Calculations on hafnium interstitial at the 90° Shockley partial in Si (Fd-3m, cubic) (Burgers vector 1/6⟨112⟩, line along ⟨110⟩, glide plane (111), core structure: glide set, with the double-period reconstruction, one defect per 15.4 Å of line) with DFT-r2SCAN (remark: an electronic state is unsure) yield a shortest interatomic distance to Hf at the core in charge state +1 of 2.57 Å, a Löwdin Q(Hf), core site, charge state +1 of 0.24 e, a Hirshfeld μ(Hf), core site, charge state +1 of 0.30 Bohr magnetons, a lowest-energy site to core center distance (q = +1) of 1.8 Å and an excess Voronoi volume of its most stable site in the clean dislocation core, for charge state +1 of 3.1 %. Calculations on Hf_Pt at the 60° 1/2⟨110⟩ dislocation in Pt (Fm-3m, cubic) (1/2⟨110⟩(111) slip system, dislocation line along ⟨110⟩, one defect every 8.3 Å along the dislocation) with DFT-PBEsol yield a distance between Hf and its closest neighboring atom at the core of 2.71 Å, a Löwdin atomic charge of Hf at the dislocation core of 0.08 e, a core-centre distance of the minimum-energy site of 4.8 Å and a Voronoi excess volume of its most favourable core site before segregation of 2.7 %.